First-principles data

Crystal	Space group	Functional	Remark	Potential of zero charge (RPBE) [V]	EDL capacitance calculated with the RPBE functional [μF/cm²]
Ni2MnIn	Fm-3m	RPBE	on (110)	-0.48	18.3